Calculated properties

Q: What does vdW-DF-cx give for monoclinic Ag₂PdSn₄ (C2/m)?
A: The D(E) averaged from about 0.2 eV below to about 0.2 eV above EF is 0.378 states/eV per atom.

Q: What does HSE06 give for orthorhombic Al₂B₂Fe₂Pd (Cmmm) (ε_biax = -2.4% in the (001) plane, all other strains zero)?
A: The D(E) averaged from about 0.2 eV below to about 0.2 eV above EF is 0.211 states/eV per atom, the spin polarization near the Fermi level is -7.41 % and the largest single-site spin moment (m_max) is 1.937 Bohr magnetons.

Q: What does optB88-vdW give for orthorhombic BiIrTe (Pmn2₁)?
A: The D(E) averaged from about 0.2 eV below to about 0.2 eV above EF is 0.210 states/eV per atom.

Q: What does HSE06 give for tetragonal AlCuOSe (P4/nmm) (at p = 2 GPa)?
A: The D(E) averaged from about 0.2 eV below to about 0.2 eV above EF is 0.103 states/eV per atom.

Q: What does PBEsol give for Mo2GaC MAX phase (P63/mmc) (-0.8% uniaxial strain along [0001])?
A: The D(E) averaged from about 0.2 eV below to about 0.2 eV above EF is 0.558 states/eV per atom, the strain energy per atom is 0.335 meV per atom and the uniaxial stress (tension positive) is -1.187 GPa.

Q: What does r²SCAN give for orthorhombic Al₄As₃N (Amm2)?
A: The D(E) averaged from about 0.2 eV below to about 0.2 eV above EF is 0.077 states/eV per atom.

Task: estimate the r²SCAN result for Mo2Ga2C (P63/mmc) (+1.6% uniaxial strain along [0001], other dimensions held).
Answer: D(E) averaged from about 0.2 eV below to about 0.2 eV above EF 0.388 states/eV per atom, strain energy per atom 4.306 meV per atom and uniaxial stress (tension positive) 5.654 GPa

Q: What does AM05 give for NaC (Fm-3m)?
A: The D(E) averaged from about 0.2 eV below to about 0.2 eV above EF is 1.097 states/eV per atom and the average band velocity magnitude at EF is 3.473 10⁵ m/s.